1. AgS2 (Cc, No. 9): DFT-LDA computed largest energy gap near the Fermi level 1.251 eV, computed energy gap between occupied and unoccupied states 1.251 eV
2. LiAlP2S6 (C2/c, No. 15), nanosheet, 1 ML: HSE06+D3 ionization energy 7.18 eV